SrMg3S4 in Cmmm
functional: PBEsol
compression modulus: 70 GPa

IrNiSi2 in Pmm2, #25
functional: PET-OMat-S (machine-learned potential)
compression modulus: 201 GPa

Cs4Na2PAs in P-6m2, #187
functional: PBEsol
compression modulus: 11 GPa

GaB3N3As in R3m, #160
functional: PBEsol
compression modulus: 205 GPa